First-principles data

triclinic Ac5C2Br9 (P-1) | r²SCAN | E_form: -1.92 eV/atom
triclinic La8Sc7InO24 (P-1) | HSE | E_form: -3.54 eV/atom
orthorhombic Hf3NbB4 (Amm2) | r²SCAN | E_form: -0.79 eV/atom
monoclinic Sc2Zr (C2/m) | r2SCAN+rVV10 | E_form: 0.00 eV/atom
monoclinic MnSbSe4 (P2/m) | r2SCAN+rVV10 | E_form: -0.43 eV/atom
orthorhombic LiNb15N16 (Fmm2) | r²SCAN | E_form: -1.29 eV/atom
Zr4PdSi (P4/mcc) | r²SCAN | E_form: -0.63 eV/atom
triclinic Sc17Mo3TcO36 (P1) | r²SCAN | E_form: -3.38 eV/atom